At the HSE06 level, S on O's site in monoclinic ZrO2 in P21/c (on the 4e site with 3 Zr + 1 O neighbours at a mean 2.21 Å) shows a Δr(S) from the lattice site, q = +4 of 2.00 Å.